ML WSi$_2$N$_4$ supported on Au (111) / r2SCAN+rVV10 / energy per unit area to separate the interface into unrelaxed slabs 0.490 J m-2 / interlayer distance 3.18 Å / work function Φ of the contact 5.31 eV / E$_{vac}$(with sheet) − E$_{vac}$(without sheet) -1.01 eV
ML GaTe supported on ZrTe$_2$ / r2SCAN+rVV10 with HSE06 band edges (remark: this method failed a lab check: a barrier's change between two contacts, against spectra) / n-type Schottky barrier height 1.36 eV / p-type Schottky barrier height 0.761 eV